1. BaMgZn2Al2 (space group P-3m1), neutral Mg vacancy, 24-atom cell: r2SCAN D(E) averaged from about 0.4 eV below to about 0.4 eV above EF 0.429 states/eV per atom
2. Cd2ZnTe3 (space group C2), (1 0 0) surface plane, 20.2 Å film: HSE06 calculated Eg (direct) 1.959 eV
3. H-phase Ti2AlC, Ti-site Ca, 1 in 16: PBEsol substitution energy E_sub 3.40 eV
4. NbV4Fe5 (space group P4/mmm), (1 1 0) surface plane, 4.0 Å film: PBEsol+DMFT largest screened d-shell local moment in the paramagnetic phase 0.395 μ_B, max. d-shell μ_inst 1.940 μ_B, quasi-particle mass in units of the bare band mass 1.495
5. Ti2V4W3 (space group P-3m1), (0001) surface plane, 8.0 Å film: PBEsol calculated energy gap 0.00 eV
6. Y2CuZnAs2O2 (space group P-4m2), neutral Cu-on-Y antisite, 32-atom cell: optB88-vdW D(E) averaged from about 0.4 eV below to about 0.4 eV above EF 0.336 states/eV per atom
7. Y3Ag4InS8 (space group C2/m), Ag-site Co (site 1 of 3), 1 in 8: HSE06 (remark: doubtful) calculated largest eigenvalue gap in the neighborhood of the Fermi level 1.218 eV, cell spin magnetic moment 2 μ_B
8. WSeS (space group Cm): r²SCAN+D3(BJ) volume 19.4 Å3/atom
9. Sr2RuPt3Ge4 (space group P-4m2), neutral Sr antisite on the Pt site (5-fold site), 30-atom cell: r2SCAN mean outward relaxation of the nearest neighbours around the defect 0.359 angstrom, maximum host-atom displacement Δr_max 0.402 angstrom
10. HfZrTa2Se8 (space group Cm), Se-site I (site 6 of 8), 1 in 16: HSE06 D(E) averaged from about 0.4 eV below to about 0.4 eV above EF 0.280 states/eV per atom
11. Pt2Ag3 (space group R-3m), (10-11) surface, 4.8 Å film: HSE06 calculated energy gap 0.00 eV
12. VSe2 (space group Cmce), free-standing 2D crystal, 2 layers: r²SCAN+D3(BJ) cleavage energy Ecl 0.45 J/m2
13. RbK3C4O4 (space group Amm2): HSE12 calculated energy gap 3.80 eV
14. HfV3 (space group Fm-3m): PBEsol θD^el 217.2 K
15. LiNbO3-type ZnTiO3, Ti-site Mo, 1 in 8: PBEsol (remark: doubtful: two programs disagree under PBEsol) highest spin moment of any atom 1.342 μ_B
16. Hf2ZrTiSe8 (space group P3m1), neutral Se vacancy (site 6 of 8), 36-atom cell, from the pure elements: PET-MAD-S 1.6+D3(BJ) (machine-learned potential) energy of formation 3.75 eV
17. Cd5HgSe3Te3 (space group P3m1): WC calculated energy of the lowest unoccupied state relative to the highest occupied state 0.000 eV
18. Ta5NbW6 (space group Immm), (0 0 1) surface plane, 20.4 Å film: MS-PBEl work function Φ 4.70 eV
19. GeSi5 (space group Pmn21): PBEsol calculated energy gap 0.41 eV
20. TiRuRhAl (space group F-43m), (1 1 0) surface plane, 8.5 Å film: PET-OMAD-S (machine-learned potential) E_surf 2.47 J/m2
21. HfGeN2O (space group Cc): LDA (remark: doubtful) effective mass of electrons 0.70 m_e
22. Mn2FeNi (space group Cm): PBEsol unit-cell edge length a 8.890 angstrom, cell length b 2.443 angstrom, unit-cell parameter c 4.249 angstrom, crystal density 9.170 g/cc, mean nearest-neighbour distance 2.389 angstrom, avg. distance from Ni to its 12 NNs 2.434 angstrom
23. half-Heusler YbPtSb, neutral Yb self-interstitial, 24-atom cell, from the pure elements: HSE06 (remark: doubtful: it includes the strain energy of another functional's geometry) energy of formation -0.80 eV
24. TaNb2Co9, (0001) film, about 12 Å thick (on the ordered crystal's own axes), with Ir for the outermost Co: PBEsol mean nearest-neighbour distance 2.492 angstrom, height difference Δz between the highest and lowest atoms 10.47 angstrom, nearest-neighbor distance between a substituted site and the rest of the film 2.546 angstrom
25. PtSbAs (space group P213), (0 0 1) surface plane, 15.6 Å film: rMS-RPBEl (remark: doubtful: it includes the strain energy of another functional's geometry) E_surf 0.90 J/m2
26. Pb5S2Se2Te (space group Cm): r2SCAN unit-cell edge length a 7.553 angstrom, cell length b 4.359 angstrom, unit-cell parameter c 17.97 angstrom
27. MgRh3B (space group Amm2), neutral B interstitial, 30-atom cell, from the pure elements: MACE-MPA-0 (machine-learned potential) energy of formation -0.37 eV
28. m-LaVO4, O-site S (site 2 of 4), 1 in 16: OFR2 (remark: doubtful: it includes the strain energy of another functional's geometry) substitution energy E_sub 3.26 eV
29. Y4Ag3Zn (space group P4/mmm), (1 1 0) surface plane, 12.6 Å film: r2SCAN mean nearest-neighbour distance 3.047 angstrom, slab thickness between the outermost nuclei 10.27 angstrom, minimum interatomic distance 2.986 angstrom
30. Ag2SiAs2 (space group I-42d): LDA (remark: doubtful: it includes the strain energy of another functional's geometry) E_form 0.08 eV atom⁻¹
31. Sc2Ge3S3Te3 (space group R3m), S-site P (site 3 of 3), 16.7% P: rVV10 D(E) averaged from about 0.4 eV below to about 0.4 eV above EF 0.350 states/eV per atom
32. LiCu2Si (space group Fm-3m), Cu-site Cd, 1 in 16: r²SCAN+rVV10 D(E) averaged from about 0.4 eV below to about 0.4 eV above EF 0.204 states/eV per atom